Compound & Space group & Method & Formation energy from the elements [eV atom⁻¹] \\
\hline
Al5 As2 P1 Sb2 & #44 & DFT (PBEsol) & -0.29 \\
zirconium indium sulfide Zr$_{2}$InS & #160 & SOGGA11 & -1.07 \\
lanthanum platinum indium boride LaPt$_{2}$In$_{2}$B & #123 & PET-OMat-S (machine-learned potential) & -0.46 \\
magnesium cadmium zinc selenide MgCd$_{2}$ZnSe$_{4}$ & #160 & r2SCAN+D3(BJ) & -0.92 \\